First-principles data

| Formula | Symmetry | Theory | Result | expt. |
|---|---|---|---|---|
| GaAl3Ge4As4O24 | Pmm2 | r2SCAN+rVV10 | electron density-of-states effective mass 0.33 m_0; hole density-of-states effective mass 1.39 m_0; minimum energy separation to the next conduction band for states near the CBM 1.49 eV; m*_e along the lightest axis 0.30 m_0; heaviest principal electron mass 0.36 m_0; splitting between the spin-up and spin-down conduction band minima 0.00 eV | - |
| Sr2Mn2OF6 | Fd-3m | r2SCAN+rVV10 | electron density-of-states effective mass 0.55 m_0; hole density-of-states effective mass 7.09 m_0; minimum energy separation to the next conduction band for states near the CBM 0.75 eV; m*_e along the lightest axis 0.56 m_0; heaviest principal electron mass 0.56 m_0; splitting between the spin-up and spin-down conduction band minima 0.00 eV | - |
| BeSiB2N4 | Pmn2_1 | r2SCAN meta-GGA | electron density-of-states effective mass 0.74 m_0; hole density-of-states effective mass 1.41 m_0; minimum energy separation to the next conduction band for states near the CBM 0.55 eV; m*_e along the lightest axis 0.33 m_0; heaviest principal electron mass 0.56 m_0; splitting between the spin-up and spin-down conduction band minima 0.00 eV | - |
| w-BN | P63mc | r2SCAN+rVV10, without spin-orbit coupling, at 300 K | electron density-of-states effective mass 0.66 m_0; hole density-of-states effective mass 1.49 m_0 | - |
| AlGe2AsO8 | C2/c | r2SCAN+rVV10 | electron density-of-states effective mass 0.32 m_0; hole density-of-states effective mass 3.77 m_0; minimum energy separation to the next conduction band for states near the CBM 2.09 eV; m*_e along the lightest axis 0.31 m_0; heaviest principal electron mass 0.35 m_0; splitting between the spin-up and spin-down conduction band minima 0.00 eV | - |
| Zn5SeS4 | I-4m2 | r2SCAN meta-GGA | electron density-of-states effective mass 0.18 m_0; hole density-of-states effective mass 1.79 m_0; minimum energy separation to the next conduction band for states near the CBM 1.11 eV; m*_e along the lightest axis 0.19 m_0; heaviest principal electron mass 0.19 m_0; splitting between the spin-up and spin-down conduction band minima 0.00 eV | - |
| orthorhombic perovskite BiInO3 | Pna2_1 | r2SCAN, without spin-orbit coupling, at 300 K | electron density-of-states effective mass 2.13 m_0; hole density-of-states effective mass 7.81 m_0 | - |
| Ac3CuSiSe7 | P6_3 | r2SCAN+rVV10, without spin-orbit coupling, at 300 K | electron density-of-states effective mass 1.15 m_0; hole density-of-states effective mass 3.13 m_0 | - |
| TiO2 | Pbcn | r2SCAN, at 300 K | electron density-of-states effective mass 2.12 m_0; hole density-of-states effective mass 6.31 m_0 | - |
| 2H-AgAlO2 | - | r2SCAN, without spin-orbit coupling, at 300 K | electron density-of-states effective mass 0.65 m_0; hole density-of-states effective mass 17.36 m_0 | - |
| LiDyO2 | Pnma | r2SCAN+rVV10 | electron density-of-states effective mass 1.33 m_0; hole density-of-states effective mass 7.93 m_0; minimum energy separation to the next conduction band for states near the CBM 0.00 eV; m*_e along the lightest axis 0.54 m_0; heaviest principal electron mass 2.95 m_0; splitting between the spin-up and spin-down conduction band minima 0.00 eV | - |
| CaO | P6_3/mmc | r2SCAN meta-GGA | electron density-of-states effective mass 0.45 m_0; hole density-of-states effective mass 1.52 m_0; minimum energy separation to the next conduction band for states near the CBM 3.04 eV; m*_e along the lightest axis 0.41 m_0; heaviest principal electron mass 0.59 m_0; splitting between the spin-up and spin-down conduction band minima 0.00 eV | CaO (phase not stated): electron mass 0.5 m_e (700 K, Hall mobility) |
| α-BiB3O6 | C2 | a calculation of effective masses (r2SCAN on HSE06's structure, without spin-orbit coupling) | electron density-of-states effective mass 0.98 m_0; hole density-of-states effective mass 4.17 m_0; average hole effective mass 2.10 m_0; minimum energy separation to the next conduction band for states near the CBM 1.55 eV; m*_e along the lightest axis 0.71 m_0; heaviest principal electron mass 1.36 m_0 | - |
| ordered Mg0.5Zn0.5S | I-42d | r2SCAN meta-GGA | electron density-of-states effective mass 0.25 m_0; hole density-of-states effective mass 3.05 m_0; minimum energy separation to the next conduction band for states near the CBM 0.51 eV; m*_e along the lightest axis 0.25 m_0; heaviest principal electron mass 0.25 m_0; splitting between the spin-up and spin-down conduction band minima 0.00 eV | - |
| orthorhombic BeSiN2 | Pna21 | a calculation of effective masses (r2SCAN on HSE06's structure, without spin-orbit coupling) | electron density-of-states effective mass 0.78 m_0; hole density-of-states effective mass 2.20 m_0; average hole effective mass 1.50 m_0; minimum energy separation to the next conduction band for states near the CBM 0.22 eV; m*_e along the lightest axis 0.36 m_0; heaviest principal electron mass 0.59 m_0 | - |
| Be2Si3CN4 | F222 | a calculation of effective masses (r2SCAN on HSE06's structure, without spin-orbit coupling) | electron density-of-states effective mass 0.38 m_0; hole density-of-states effective mass 2.39 m_0; average hole effective mass 1.32 m_0; minimum energy separation to the next conduction band for states near the CBM 0.58 eV; m*_e along the lightest axis 0.30 m_0; heaviest principal electron mass 0.59 m_0 | - |